Calculated properties

Q: What does HSEsol give for LuAuAl (P31m, #157)?
A: The electronic density of states near the Fermi level (within about 0.4 eV) is 0.397 states/eV per atom.

Task: estimate the PBEsol result for a copper-for-chromium substitution in C15 NbCr2 (1 of 16 replaced) (remark: doubtful: the average over energy may be far from the value at the Fermi level itself, and can even change the other way).
Answer: electronic density of states near the Fermi level (within about 0.4 eV) 1.055 states/eV per atom

Task: estimate the PBEsol result for neutral antisite silver on the aluminum sublattice (site 3 of 4) in AgAl7 (P4/mmm, #123) (simulation box of 32 atoms).
Answer: electronic density of states near the Fermi level (within about 0.4 eV) 0.374 states/eV per atom

Task: estimate the PBEsol result for the neutral oxygen vacancy (next to 3 Cd and 1 Cu) in CuCd6InO8 (P-42m, #111) (simulation box of 32 atoms).
Answer: electronic density of states near the Fermi level (within about 0.4 eV) 0.269 states/eV per atom, spin polarization P close to the Fermi level -18.56 %, net magnetic moment of the simulation cell (spin only) 0.303 μ_B and highest spin moment of any atom 0.244 μ_B

Task: estimate the HSE06 result for the neutral arsenic vacancy in RuAsO4 (I41md, #109) (simulation box of 24 atoms) (remark: doubtful: the run may have ended in a false, metastable or unconverged electronic or spin state).
Answer: electronic density of states near the Fermi level (within about 0.4 eV) 0.186 states/eV per atom

Q: What does TM give for Ag2SbTe2Se (Cmc21, #36)?
A: The electronic density of states near the Fermi level (within about 0.4 eV) is 0.661 states/eV per atom.

Q: What does BEEF-vdW give for boron carbide (B13C2)?
A: The electronic density of states near the Fermi level (within about 0.4 eV) is 0.223 states/eV per atom.

Q: What does v2-sregTM give for a neutral Mg interstitial in SrMg4La (F-43m) (24-atom cell)?
A: The electronic density of states near the Fermi level (within about 0.4 eV) is 0.803 states/eV per atom.

Task: estimate the PBEsol result for a chromium-for-manganese substitution in Heusler Co2MnGa (1 of 8 replaced).
Answer: electronic density of states near the Fermi level (within about 0.4 eV) 0.748 states/eV per atom, spin polarization P close to the Fermi level 62.16 %, net magnetic moment of the simulation cell (spin only) 31.5 μ_B and highest spin moment of any atom 2.608 μ_B

Task: estimate the HSE06 result for an indium-for-antimony substitution in Sc6Sb2P (P-62m, #189) (25% In-doped).
Answer: electronic density of states near the Fermi level (within about 0.4 eV) 0.701 states/eV per atom

Task: estimate the PBEsol result for Li14Cu2O9 (P-3).
Answer: electronic density of states near the Fermi level (within about 0.4 eV) 0.389 states/eV per atom, spin polarization P close to the Fermi level -63.64 % and highest spin moment of any atom 0.524 μ_B

Task: estimate the LAK result for Pd3AuP8 (R-3, #148).
Answer: electronic density of states near the Fermi level (within about 0.4 eV) 0.366 states/eV per atom

Q: What does optB88-vdW give for a titanium-for-tantalum substitution in Ta2Ir2Au (P4/mbm, #127) (8.33% Ti-doped)?
A: The electronic density of states near the Fermi level (within about 0.4 eV) is 0.609 states/eV per atom.

Q: What does r²SCAN give for neutral antisite titanium on the hafnium sublattice in Hf2TiPt9 (P4/mmm, #123) (simulation box of 24 atoms)?
A: The electronic density of states near the Fermi level (within about 0.4 eV) is 0.466 states/eV per atom.

Q: What does TPSS give for the neutral zirconium vacancy in HfZr (P-6m2, #187) (36-atom simulation cell, +3% equibiaxial strain parallel to (0001))?
A: The electronic density of states near the Fermi level (within about 0.4 eV) is 0.976 states/eV per atom.

Task: estimate the HSE06 result for Ba2Au5Ag5 (Pmmm, #47).
Answer: electronic density of states near the Fermi level (within about 0.4 eV) 0.337 states/eV per atom

Task: estimate the mBEEF result for Au10Zn2Bi (P-1, #2).
Answer: electronic density of states near the Fermi level (within about 0.4 eV) 0.330 states/eV per atom

Task: estimate the r²SCAN+SOC result for Hf3Si (Pm-3n, #223).
Answer: electronic density of states near the Fermi level (within about 0.4 eV) 1.019 states/eV per atom

Q: What does PBEsol give for Ag8Al (I4/mmm, #139)?
A: The electronic density of states near the Fermi level (within about 0.4 eV) is 0.281 states/eV per atom.

Q: What does PBEsol give for a tantalum-for-gold substitution in A15 V3Au (Pm-3n, #223) (1 of 8 replaced)?
A: The electronic density of states near the Fermi level (within about 0.4 eV) is 1.291 states/eV per atom.

Task: estimate the r²SCAN+SOC result for a cadmium-for-tantalum substitution in theta-TaN (1 of 18 replaced).
Answer: electronic density of states near the Fermi level (within about 0.4 eV) 0.177 states/eV per atom

Q: What does PBEsol give for a hafnium-for-scandium substitution in MgSc2Al9 (P4/mmm, #123) (1 of 8 replaced)?
A: The electronic density of states near the Fermi level (within about 0.4 eV) is 0.393 states/eV per atom.

Q: What does PBEsol give for a zirconium-for-platinum substitution in Cu3Au-type TiPt3 (1 of 24 replaced) (remark: doubtful)?
A: The electronic density of states near the Fermi level (within about 0.4 eV) is 0.641 states/eV per atom.

Task: estimate the HSE06 result for Te substituting for P in Y6SbP2S3 (C2/m) (12.5% Te).
Answer: electronic density of states near the Fermi level (within about 0.4 eV) 0.285 states/eV per atom